First-principles data

[r2SCAN+SOC] RuRhTe4 in P21/c, neutral Te vacancy (next to 2 Rh, 1 Ru and 1 Te), 24-atom cell, from the pure elements (remark: doubtful: it includes the strain energy of another functional's geometry): energy of formation = 1.96 eV
[N12] Ca₂AuNi₃Ge₄ in No. 115, point defect Au_Ni[0] (5-fold site), 30-atom cell, from the pure elements (remark: doubtful: it includes the strain energy of another functional's geometry): energy of formation = 0.65 eV